Calculated properties

Within rev-vdW-DF2, Mo2Cl10 in the solid state (molecular crystal, space group P-1, 1 formula unit per primitive cell) (remark: the crystal has an imaginary mode; the crystal's vibrations may need more k-points; the crystal's electronic state is unsure) is found to have a lowest optical phonon wavenumber at Γ of 45 cm-1.